Simulation summary

the gas-phase dissociative electron attachment e⁻ + SnMeBr3 → SnBr3 + CH3⁻ was studied in ωB97M-V//ωB97X-D3(BJ) (remark: not checked against measurements), where its thermochemical reaction threshold ΔE(0 K) equals 2.74 eV.
An In atom (neighbours O at 2.10, 2.11, 2.17, 2.19 and 2.44 Å; nearest metal In at 3.23 Å; 3.72 Å from the defect) at an O vacancy (charge +1; the missing O was bonded to 4 In; nearest metals In at 2.0 Å, In at 2.2 Å, In at 2.3 Å, In at 3.0 Å and Ga at 3.2 Å) in amorphous indium gallium oxide with an atomic In:Ga ratio of 3:1 was studied in r2SCAN (remark: not checked against measurements; a learned potential made the glass; it may ionize in a larger cell; this method's Ga and In couplings were 30 to 70% too small in two measured radicals; the isotropic part lacks core polarization; this form is never the stable one in HSE06), where its a_iso(¹¹⁵In) equals 179 MHz, its ¹¹⁵In hyperfine coupling tensor principal component (smallest in magnitude) equals 178 MHz, its second-strongest principal hyperfine coupling to the indium-115 nucleus equals 178 MHz and its largest-magnitude principal value of the ¹¹⁵In hyperfine tensor equals 181 MHz.
Within RPBE//rev-vdW-DF2, the reaction HCN* → CH* + N* on Ni/Si-terminated NiSi(010) (axes b < a < c) is found to have a forward barrier Ea,fwd, referenced to the adsorbed reactant of 1.26 eV and an apparent activation energy relative to the gas-phase reactant of 0.07 eV.
Within r2SCAN+SOC, CaGa [Cmcm] (r2SCAN structure, axes a < c < b) (remark: the lattice has imaginary phonons at 295 K in one or more functionals) is found to have a ρ₀λ product along a (constant mean free path approximation) of 9.49 ×10⁻¹⁶ Ω m², a ρ₀λ product along b (constant mean free path approximation) of 37.3 ×10⁻¹⁶ Ω m², a resistivity–mean free path product for transport along c, constant-λ approximation of 32.0 ×10⁻¹⁶ Ω m² and a ρ0λ from the directionally averaged conductivity in the constant-mean-free-path approximation of 18.4 ×10⁻¹⁶ Ω m².
Within r2SCAN, an O vacancy holding one H in amorphous In-Ga oxide (In:Ga = 1:2) (charge +1, with H bonded to Ga at 1.59 Å, and 2.56 Å from the nearest O) (remark: a learned potential made the glass; this method's wavenumbers just missed their lab check) is found to have an ω_max of H (harmonic) of 1729 1/cm and a QB(H) of -0.45 e.
An F atom (bonded to Mo; F-Mo 1.86 Å) of intact adsorbed MoF6 on bare Cu(111) slab (coverage 1.14 per nm²) was studied in r2SCAN ΔSCF on r2SCAN+rVV10 geometries (remark: its lab check passed, but had no case like this; a charge-transfer final state, so the main line may lie higher), where its F 1s binding energy (referenced to the Fermi level, calibrated to one measured line) equals 683.06 eV.
The 24 Zn atoms in a-InGaZnO₄ (low density, 5.24 g/cc) (defect-free, quenched sample 5) was studied in r2SCAN with semicore states (remark: such values missed their lab check; a learned potential made the glass), where its average magnitude of the ⁶⁷Zn quadrupole coupling constant C_Q over all Zn atoms equals 23.8 MHz, its average absolute ⁶⁷Zn NQCC (C_Q) across the 18 sites bonded to 4 O atoms equals 21.6 MHz and its average absolute ⁶⁷Zn NQCC (C_Q) across the 4 sites bonded to 5 O atoms equals 17.6 MHz.
Zn(C2H5)F adsorbed on Ir(111) was studied in RPBE//rev-vdW-DF2 (remark: the same calculation in rev-vdW-DF2 missed its lab check on binding energies; some starts fell apart, so it may be short-lived), where its G_ads (harmonic), 10 Pa, 200 °C equals 0.79 eV, its G_ads (harmonic), 10 Pa, 300 °C equals 1.02 eV and its G_ads (harmonic), 10 Pa, 400 °C equals 1.26 eV.
a free-standing (011) film of 8 cation layers cut from polar orthorhombic (Pca21) Hf0.5Zr0.5O2 (polar axis c, Hf and Zr in alternate planes, with 3 H2O taken up on each face per 37 Å² cell) was studied in PBEsol on r2SCAN+rVV10 geometries (remark: not checked against measurements; sensitive to the arrangement of H), where its vacuum level on the side the polarization points toward minus that on the opposite side equals -2.08 eV.
Within r2SCAN+rVV10, the reaction WF6 → WF5* + F* at a full inhibitor layer of acetylacetone (enol) (bound by Hacac + NH2* → C5H7O2* + NH3; 3.4 per nm²), less one molecule per cell, on amorphous Si₃N₄ with 4.3×10¹⁴ cm⁻² NH₂ and 4.3×10¹⁴ cm⁻² NH (1.16 nm² cell) (remark: an unconfirmed saddle; one patch of a glass that a learned potential made; the slab has a lower form) is found to have a partial charge of the reacting Si atom at the transition state from Bader analysis of 3.13 e, a partial charge of the reacting N atom at the transition state from Bader analysis of -1.29 e, a partial charge of the reacting W atom at the transition state from Bader analysis of 3.34 e and a partial charge of the reacting F atom at the transition state from Bader analysis of -0.82 e.
Within r2SCAN-D4//ωB97X-D3(BJ), dissociative electron attachment to gas-phase SnF₂Cl₂ yielding SnFCl₂⁻ + F (remark: not checked against measurements) is found to have a thermochemical reaction threshold ΔE(0 K) of 0.55 eV.
A C atom (in C5H5Ru; bonded to H, 2 C and Ru; one of 5 alike) of the adsorbed product of the step Si-H* + RuCp2 → Si-Ru(C5H5)* + CpH on H-terminated Si(100)-(2×1) (one H per dimer atom) (coverage 0.85 per nm²) was studied in r2SCAN on r2SCAN+rVV10 geometries (remark: the product may have lower forms), where its net Bader charge of the carbon atom in the ground state equals -0.07 e and its highest minus lowest initial-state C 1s core-level shift (CLS) among like atoms equals 0.18 eV.
The band of the scissor of CH2 bonded to C and N (mixed with the antisymmetric deformation of CH3 bonded to N; antisymmetric deformation of CH3 bonded to C; 2 modes per cell) at the reacting site after the step N-H* + Hf(NEtMe)4 → N-Hf(NEtMe)3* + HNEtMe on α-cristobalite SiO₂(101) at a coverage of 4.9 NH₂ nm⁻² (1.6 nm² cell) was studied in rev-vdW-DF2 (remark: such values missed their lab check in r2SCAN+rVV10; one of several forms of this termination; the product may have lower forms), where its intensity-weighted harmonic frequency ΣI_iω_i/ΣI_i equals 1451 1/cm.
the homogeneous gas reaction MoO₂F₂ + Si₂H₆ → MoO(SiH₃O)(SiH₃)F₂ (addition route) was studied in ωB97M-V//ωB97X-D3(BJ) (remark: not checked against measurements), where its ΔH of reaction at 298 K equals -70.7 kJ mol⁻¹, its ΔrG(100 °C, 1 bar) equals -15.5 kJ mol⁻¹, its ΔrG(200 °C, 1 bar) equals 0.1 kJ mol⁻¹, its ΔrG(300 °C, 1 bar) equals 15.6 kJ mol⁻¹ and its ΔrG(400 °C, 1 bar) equals 31.0 kJ mol⁻¹.
Ti_Ru in B2 ruthenium monoaluminide [Pm3̄m] was studied in r2SCAN (remark: not checked against measurements), where its principal value of the isotropic elastic dipole tensor, P (positive = expansive) equals 6.9 eV.
Cu impurity in molybdenum [Im3̄m] was studied in RPBE on r2SCAN geometries (remark: the same calculation in r2SCAN missed its lab check on differences between solutes), where its equilibrium activation enthalpy of vacancy-assisted diffusion, with its most stable site as the zero of energy equals 3.78 eV.